First-principles data

MnTa4S8 (P63/mmc), (0001) surface, ending in half a plane of Mn over 4 S; r²SCAN; mean in-plane tensile surface stress -0.2 N/m
Al12 Ca1 O27 Si4 (P-3, trigonal), (10-10)-oriented surface, top layer O, then AlO, O and O; r²SCAN; E_surf 2.34 J/m²
Ca1 Ni1 (P63/mmc, hexagonal); r2SCAN+rVV10; ΔEf -0.08 eV atom⁻¹
La3Ir0.75Ta0.25O7 (Cmcm, orthorhombic), random-alloy phase; r²SCAN; V/N 14.7 Å3/atom
Ba5 Nb4 O15 (P-3m1, trigonal), (0001)-oriented surface, top layer Ba, then 3 O; r²SCAN; Δz of surface Ba (positive away from the slab center) -0.24 Å
N4 Ta2 Zn1 (Fd-3m, cubic), (1 1 1)-oriented surface, top layer half a plane of Ta, then Zn; r²SCAN; E_surf 1.66 J/m²
tetradymite-type Bi2Te2Se, Bi-site Eu (Eu_Bi); r2SCAN+rVV10 with HSE06 band edges (remark: further charges may be stable); acceptor level (0/-) above Ev 0.29 eV; acceptor level (0/-) below Ec 0.42 eV
Ti3ZnO (Cmcm), (010) surface, ending in 2 Zn over 2 Ti; r²SCAN; workfunction 4.11 eV
defect spinel Zn2Ti3O8, missing Ti atom (V_Ti), Δμ at the growth limit of lowest defect ΔHf; r2SCAN with HSE06 band edges; defect formation energy of the -4 charge state for EF at the valence band edge 14.14 eV
barium magnesium rhenium oxide (Fm-3m, cubic), (1 0 0)-oriented surface, top layer half a plane of Ba, then O; r²SCAN; Δz of surface Ba (positive away from the slab center) -0.25 Å
Ca1 Ge3 S4 (Pm, monoclinic); r2SCAN+rVV10; V/N 20.6 Å3/atom
B3 Co1 Ti1 (Cmcm, orthorhombic), (0 0 1)-oriented surface, top layer B3 Co1 Ti1, then B3 Co1 Ti1; r²SCAN; E_surf 3.63 J/m²
BeO (P63mc), P migration by the interstitial mechanism, wurtzite, charge +5; HSE (remark: In r2SCAN another form that isn't compact lies up to 0.1 eV below the one that the barrier counts from); barrier to migration along the (0 0 1) plane 3.23 eV
RuO2 (P42/mnm), dilute Co solute; r²SCAN (remark: it replaces Ru); ΔH_soln (at solute saturation) 0.49 eV; solute-induced volume change -6.0 Å³ per solute atom
Ca1 N1 Sb1 Sr2 (P4/mmm, tetragonal), (1 1 0)-oriented surface, top layer half a plane of Sr, then CaSbN; r2SCAN+rVV10 (remark: The ionisation energy lies outside the usual range, so it may be wrong); E_surf 0.98 J/m²
CaBe2Ge2-type LaIr2Si2, neutral missing Ir atom (V_Ir), 2c site (0.25, 0.25, 0.63), under Ir-rich conditions; r²SCAN; formation energy before relaxation 2.78 eV; variation of the total magnetic moment 0.0 μB